DFT results

Mn2HgC in R-3m, spins 120° spiral
functional: PBEsol
calculated energy gap: 0.00 eV

Ni2GaS4 in #227
functional: HSE06
calculated energy gap: 0.00 eV

K2SnHfSe4 in #10, ordering with P2/m symmetry, 46% of pairs unlike
functional: PBEsol
calculated energy gap: 0.00 eV

Cu2Sn2PBi3 in #5
functional: HSE06
calculated energy gap: 0.00 eV

HfVSe2Te2 in #156, external pressure of 1.5 GPa
functional: HSE06
calculated energy gap: 0.00 eV

NaHf2Cl6 in #162
functional: TASK
calculated energy gap: 0.00 eV

Y3InN2 in #194, external pressure of 12 GPa
functional: TM
calculated energy gap: 0.00 eV

La6IrO12 in R-3
functional: EV93
calculated energy gap: 0.82 eV

Li6WO6 in #148
functional: B1WC
calculated energy gap: 4.91 eV

ordered WSSe0.5Te0.5 in #156, (0001) plane strained biaxially by -1%
functional: PBE0@PBE
calculated energy gap: 1.82 eV

In4Ga2Te3Se3 in #156, (0001) plane strained biaxially by +2.4%
functional: rev-vdW-DF2
calculated energy gap: 0.00 eV

POI3 in #31
functional: rev-vdW-DF2
calculated energy gap: 1.66 eV

RuTiTaO6 in P42nm, -1.5% biaxial strain in the (001) plane, other dimensions held
functional: HSE06
calculated energy gap: 1.64 eV

In in #139, +3% [001] uniaxial strain
functional: HSE12
calculated energy gap: 0.00 eV
lab value: unstrained In (I4/mmm): band gap 0 eV (a metal, no gap)

Co3Al2 in #123, (001) plane strained biaxially by +1.5%
functional: LDA (VWN)
calculated energy gap: 0.00 eV

ordered Ge0.5Sn0.25Si0.25O2 in #47, +2% [001] uniaxial strain
functional: GW (G0W0@PBEsol)
calculated energy gap: 3.58 eV